First-principles data

Compound  Symmetry  Case  Theory  Remark  Result
K2TlIn  F-43m  -  PBE  -  V/N 34 Å³/atom
Si4GeC3  P3m1  -  r2SCAN  -  N(E) within ~0.4 eV of E_F 0.191 states/eV per atom
TiCoCuAl  P4mm  -  r2SCAN+rVV10  -  N(E) within ~0.2 eV of E_F 0.629 states/eV per atom; Fermi-surface average of v_F 3.111 10⁵ m/s
Ca3AsCl3  Pm-3m  neutral missing Cl atom (v_Cl), 28-atom supercell, elemental reference states  PBEsol  -  ΔE_f 4.5 eV
SnSSe  C2/m  sheet, 2 layers  PBE+D3(BJ)  -  CBM depth below vacuum 5.3 eV
Ga6P2AsSb3  Pm  neutral As on the P site (As_P) (site 1 of 2), 24-atom supercell, elemental reference states  r2SCAN  doubtful: it includes the strain energy of another functional's geometry  ΔE_f 0.0 eV
Ba3Sr3GaBiO2  P-4m2  -  PBE+D3(BJ)  -  N(E) within ~0.4 eV of E_F 0.317 states/eV per atom
barium copper nickel arsenide BaCuNiAs2  I-4m2  -  PBE  -  a 4.202 Å; unit-cell parameter c 11.73 Å; density 6.565 g/cm3; mean nearest-neighbour (NN) spacing 2.627 Å; min. internuclear distance 2.425 Å
rock-salt SrO  Fm-3m  (110) surface, 3.6 Å film  r2SCAN  doubtful: it includes the strain energy of another functional's geometry  surface energy γ 1.0 J/m2
YGaAlN3  P21  -  MACE-MPA-0+D3(BJ) (machine-learned potential)  -  G_Hill 67.39 GPa; Young's modulus (Voigt–Reuss–Hill average) 177.7 GPa; ν (Hill average) 0.319; v_L (polycrystal) 7.154 km s⁻¹; isotropic aggregate V_S 3.691 km s⁻¹; θ_D from elastic constants 526.8 K
rock-salt KH(110) surface  -  film thickness 4.0 Å  vdW-DF-C09  -  surface energy γ 0.4 J/m2
Fe2SSe  P4mm  -  PBE+D3(BJ)  doubtful  V/N 17 Å³/atom
In4As3P  P-43m  -  LDA  -  V/N 27 Å³/atom
HfWCN  P3m1  neutral missing N atom (v_N), 36-atom supercell, elemental reference states  PET-OMat-S (machine-learned potential)  -  ΔE_f 4.0 eV
titanium tin selenide TiSnSe4  P2/m  two-dimensional (2D) nanosheet, 4 layers thick  PBE+D3(BJ)  -  mean nearest-neighbour (NN) spacing 2.592 Å; out-of-plane distance between the outermost atoms 20.94 Å; mean layer spacing 5.924 Å
TaReS2Te2(110) surface  Imm2  film thickness 5.1 Å  PBEsol  -  N(E) within ~0.2 eV of E_F 0.779 states/eV per atom
beta-Si3N4  -  neutral missing N atom (v_N) (site 2 of 2), 28-atom cell, N-rich growth conditions  PBEsol  -  ΔE_f 5.8 eV
MgCd2SeTe2(11-20) surface  P3m1  film thickness 8.9 Å  PBEsol+D3  doubtful: it includes the strain energy of another functional's geometry  surface energy γ 0.5 J/m2
titanium nickel germanide TiNiGe2  Pmn21  (010) surface, film thickness 11.8 Å  PBE  -  N(E) within ~0.2 eV of E_F 0.582 states/eV per atom
cesium iodide CsI  -  film with its surfaces parallel to the (001) planes, ~8 Å thick, outermost Cs replaced by K  LDA  -  computed E_g 3.6 eV
niobium tin selenide NbSn2Se6  -  two-dimensional (2D) nanosheet  revPBE  -  N(E) within ~0.4 eV of E_F 0.305 states/eV per atom
yttrium titanium oxide YTiO3  R3c  -  optB88-vdW  doubtful: the average over energy may be far from the value at the Fermi level itself, and can even change the other way  spin polarization P close to the Fermi level 76.95 %
tungsten phosphide WP  P-6m2  -  PW91  doubtful: it includes the strain energy of another functional's geometry  formation energy -0.4 eV per atom
magnesium zinc oxide Mg5ZnO6  C2/m  (100) surface, film thickness 6.4 Å  PBE  -  computed E_g 2.9 eV